DFT results

| Compound | Method | Result |
|---|---|---|
| reaction of IrCl(CO)3 with H2O2 to form Ir(OOH)(CO)3 and HCl in the gas phase | ωB97X-D3(BJ) | internuclear separation of the reacting Ir–Cl bond in the first reactant 2.33 angstrom; Mayer bond order of the first reactant's reacting iridium–chlorine bond 0.75; atomic charge of Ir in the first reactant from Hirshfeld population analysis 0.00 e; length of the hydrogen–oxygen bond that reacts in the second reactant 0.97 angstrom; Mayer bond order (MBO) of the reactive H–O bond in the second reactant 0.98 |
| silylation channel of the gas-phase IrCl3 + SiH2Cl2 reaction leading to Ir(SiHCl2)Cl2 + HCl | ωB97X-D3(BJ) | internuclear separation of the reacting Ir–Cl bond in the first reactant 2.18 angstrom; Mayer bond order of the first reactant's reacting iridium–chlorine bond 1.14; atomic charge of Ir in the first reactant from Hirshfeld population analysis 0.28 e; length of the hydrogen–silicon bond that reacts in the second reactant 1.47 angstrom; Mayer bond order (MBO) of the reactive H–Si bond in the second reactant 0.94 |